{"formula": "ordered Ta0.25Nb0.75(1 1 0) surface", "sg": "No. 225", "case": "film 11.7 angstroms in thickness", "xc": "PBEsol", "remark": "doubtful: it includes the strain energy of another functional's geometry", "surface energy [J/m²]": 2.40}
{"formula": "hexagonal NiSe", "sg": "P63/mmc", "case": "(10-10) surface, 9.4 Å film", "xc": "PW91", "surface energy [J/m²]": 0.65}